Q: What does LAK on r2SCAN geometries give for an O atom (bonded to 3 In and 1 Zn; 3.85 Å from the defect) at an O vacancy holding one H (charge +1; as H on metal; the missing O was bonded to 1 In and 3 Zn; nearest metals Zn at 1.9 Å, Zn at 2.3 Å, In at 2.6 Å, Zn at 2.9 Å and Ga at 3.2 Å) in amorphous InGaZnO4 (cooled at 270 K/ps) (remark: such values missed their lab check; a learned potential made the glass; includes a lasting rearrangement of the glass)?
A: The C_Q (e²qQ/h) of ¹⁷O is 1.42 MHz.